Calculated properties

r²SCAN+rVV10 predicts that Ba2SiTe4 (P21/m) has a distance to the next valence band of 0.15 eV.